Computed values

Within HSE06, a substitutional Mn impurity at the Al site in sapphire (alumina) (charge -1, spin 5/2, about C3 symmetry, nucleus: Mn with 6 O at 1.99 to 2.21 Å, part of the defect and with the most spin) (remark: transition-metal guests' couplings missed their lab check; the orbital term is left out, and may be large) is found to have a lowest-magnitude ⁵⁵Mn principal HFCC Aii of -146 MHz, a ⁵⁵Mn principal hyperfine coupling constant of intermediate magnitude of -146 MHz, a largest-magnitude principal value of the ⁵⁵Mn hyperfine tensor of -150 MHz and a core-polarisation part of the ⁵⁵Mn Fermi contact term of -232 MHz.

Within HSE06, a Ge–Mn defect pair (Ge(Ga)–Mn(Ga)) in gallium nitride (GaN) (charge 0, spin 5/2, about C1 symmetry, nucleus: Mn with 4 N at 2.06 to 2.11 Å, part of the defect and with the most spin) (remark: transition-metal guests' couplings missed their lab check; the orbital term is left out, and may be large) is found to have a lowest-magnitude ⁵⁵Mn principal HFCC Aii of -106 MHz, a ⁵⁵Mn principal hyperfine coupling constant of intermediate magnitude of -107 MHz, a largest-magnitude principal value of the ⁵⁵Mn hyperfine tensor of -109 MHz and a core-polarisation part of the ⁵⁵Mn Fermi contact term of -224 MHz.

Mn at a substitutional site in diamond (carbon) (charge +1, spin 1, about C3v symmetry, nucleus: Mn with 12 C at 1.77 to 2.56 Å, part of the defect and with the most spin) was studied in HSE06 (remark: transition-metal guests' couplings missed their lab check; the orbital term is left out, and may be large), where its lowest-magnitude ⁵⁵Mn principal HFCC Aii equals -15.1 MHz, its ⁵⁵Mn principal hyperfine coupling constant of intermediate magnitude equals -18.5 MHz, its largest-magnitude principal value of the ⁵⁵Mn hyperfine tensor equals -18.5 MHz and its core-polarisation part of the ⁵⁵Mn Fermi contact term equals -273 MHz.